Computed values

1. rhombohedral Zn₂GaAl₃O₈ [R3̄m]: r2SCAN meta-GGA formation enthalpy -2.67 eV per atom
2. rhombohedral Sc₂SbSe [R3̄m]: DFT-LDA formation enthalpy -1.42 eV per atom
3. MgSi2O5 [Cmcm]: optB88-vdW (remark: doubtful: it includes the strain energy of another functional's geometry) formation enthalpy -2.85 eV per atom
4. cubic Ba₂SnMnO₆ [Fm3̄m]: DFT (PBEsol) (remark: not the ground state) formation enthalpy -2.28 eV per atom
5. orthorhombic Cs₂SnBrCl₃I₂ [Fmm2]: HSE06 hybrid DFT formation enthalpy -1.41 eV per atom
6. tetragonal Ni₃Sb [I4/mmm]: DFT (PBEsol) formation enthalpy -0.16 eV per atom; vs lab value: Ni3Sb (δ, Pmmn): formation enthalpy = -75.3 kJ/mol
7. cubic Sr₂TiAlO₆ [Fm3̄m]: SCAN formation enthalpy -3.27 eV per atom
8. WGeSi [C2/c]: r2SCAN meta-GGA formation enthalpy 0.08 eV per atom
9. YCu2Ag2Zn2 [Imm2]: AM05 (remark: doubtful: it includes the strain energy of another functional's geometry) formation enthalpy -0.18 eV per atom
10. TaWS3Te [P3m1]: r2SCAN+rVV10 formation enthalpy -0.88 eV per atom
11. orthorhombic La₂CuSi [Pmm2]: rev-vdW-DF2 (remark: doubtful: it includes the strain energy of another functional's geometry) formation enthalpy -0.31 eV per atom
12. orthorhombic Rh₅Sb₃ [Cmmm]: rev-vdW-DF2 (remark: doubtful: it includes the strain energy of another functional's geometry) formation enthalpy -0.21 eV per atom
13. HfZr2N4 [Cm]: r2SCAN meta-GGA formation enthalpy -1.82 eV per atom
14. monoclinic PbHg₃TeSe₃ [Cm]: DFT-LDA formation enthalpy -0.18 eV per atom
15. monoclinic K₂MoO₂S₂ [C2/c]: DFT-LDA (remark: doubtful: it includes the strain energy of another functional's geometry) formation enthalpy -1.81 eV per atom
16. orthorhombic CdVO₃ [Cmcm]: SOGGA formation enthalpy -1.83 eV per atom
17. ScNaTe2 [P-421m]: AM05 formation enthalpy -1.01 eV per atom
18. rhombohedral TlPF₆ [R3̄]: DFT (PBEsol) formation enthalpy -2.53 eV per atom
19. hexagonal V₃Te₄ [P6₃/m]: PET-MAD-S 1.6 (machine-learned potential) formation enthalpy -0.33 eV per atom
20. trigonal SrMn₂Bi₂ [P3̄m1]: SevenNet-0 (machine-learned potential) (remark: not the ground state) formation enthalpy -0.05 eV per atom
21. Y2Pt2Zn [Immm]: HSE06 hybrid DFT (remark: doubtful: it includes the strain energy of another functional's geometry) formation enthalpy -1.18 eV per atom
22. trigonal TiSiC₂ [P3m1]: WC formation enthalpy -0.13 eV per atom
23. cubic V₄SiTe₈ [F4̄3m]: SevenNet-l3i5 (machine-learned potential) formation enthalpy -0.30 eV per atom
24. orthorhombic BaCaZnTe₃ [Cmcm]: HSE06 hybrid DFT formation enthalpy -1.47 eV per atom
25. monoclinic Sc₂ZrPdPt₂ [C2/c]: WC (remark: doubtful: it includes the strain energy of another functional's geometry) formation enthalpy -1.05 eV per atom
26. tetragonal ZrPt₂Ag [I4/mmm]: r2SCAN meta-GGA formation enthalpy -0.81 eV per atom
27. In2Ga2TeS5 [Cm]: MACE-MPA-0+D3(BJ) (machine-learned potential) formation enthalpy -0.63 eV per atom
28. tetragonal PtLi₂In [P4/mmm]: DFT-LDA (remark: doubtful: it includes the strain energy of another functional's geometry) formation enthalpy -0.52 eV per atom
29. tetragonal Co₃CuAl₂ [P4mm]: HSE06 hybrid DFT (remark: doubtful: it relaxed to a cell whose proportions differ from the given one's by over 8%) formation enthalpy -0.31 eV per atom
30. tetragonal BaRhCoP₂ [I4̄m2]: r2SCAN meta-GGA formation enthalpy -0.95 eV per atom
31. hexagonal K₃Sr₃P₂Sb [P6̄2m]: SCAN (remark: doubtful: it includes the strain energy of another functional's geometry) formation enthalpy -0.71 eV per atom
32. La2RuC [Immm]: DFT (PBEsol) formation enthalpy -0.14 eV per atom